{"compound": "calcium-doped HfO2 in the polar Pca2_1 phase, Ca on 6.25% of cation sites with compensating V_O on 3.12% of O sites", "system": "uniform cation-plane-crossing switching path through Pbcm (oxygen crosses), (001) film, ε_biax = +2%, one quasirandom Hf30Ca2O62 cell", "method": "DFT (PBEsol)", "remark": "not checked against measurements", "switching barrier E_b [meV per formula unit]": 155.3, "energy offset of the reversed-polarization state from the starting state, without dopant migration [meV per formula unit]": 0.0, "c-axis spontaneous polarization, half the polarization change on switching [μC/cm²]": 66.6}
{"compound": "scandium-doped HfO2 in the polar Pca2_1 phase, Sc on 6.25% of cation sites with compensating V_O on 1.56% of O sites", "system": "(001) film with ε_xx = ε_yy = +1% in the film plane, one Hf30Sc2O63 SQS supercell, homogeneous reversal, former spacer layers carrying the polarization afterwards and former polar layers acting as spacers", "method": "r²SCAN+rVV10", "remark": "not checked against measurements", "switching barrier E_b [meV per formula unit]": 41.2, "energy offset of the reversed-polarization state from the starting state, without dopant migration [meV per formula unit]": 9.0, "c-axis spontaneous polarization, half the polarization change on switching [μC/cm²]": 47.2}
{"compound": "wurtzite AlN co-doped with Sr (25% of cation sites) and Hf (25% of cation sites)", "system": "zero stress, single Al24Sr12Hf12N48 SQS, homogeneous polarization switching via the nonpolar h-BN-like phase", "method": "DFT-LDA", "remark": "not checked against measurements", "switching barrier E_b [meV per formula unit]": 147.6, "energy offset of the reversed-polarization state from the starting state, without dopant migration [meV per formula unit]": -5.4, "c-axis spontaneous polarization, half the polarization change on switching [μC/cm²]": 98.3}
{"compound": "wurtzite GaN co-doped with Zn (12.5% of cation sites) and W (4.17% of cation sites)", "system": "zero stress, single Ga40Zn6W2N48 SQS, homogeneous polarization switching via the nonpolar h-BN-like phase", "method": "r²SCAN+rVV10", "remark": "not checked against measurements", "switching barrier E_b [meV per formula unit]": 368.7, "energy offset of the reversed-polarization state from the starting state, without dopant migration [meV per formula unit]": 4.5, "c-axis spontaneous polarization, half the polarization change on switching [μC/cm²]": 131.8}